crystal  system  method  minimum Cl(molecule)–W(surface) distance [Å]  minimum Al(molecule)–W(surface) distance [Å]  precursor Al height above the top non-hydrogen atom of the undisturbed layer [Å]  net Bader charge of the adsorbed molecule [e]
clean tungsten (110) surface  AlCl3 adsorbed on a full inhibitor layer of (dimethylamino)trimethylsilane (bound by SiMe3(NMe2) → SiC5H14N* + ½ H2; 2.0 per nm²), less one molecule per cell,, lateral cell area: 1.48 nm²  r2SCAN+rVV10  2.59  2.65  -2.5  -0.43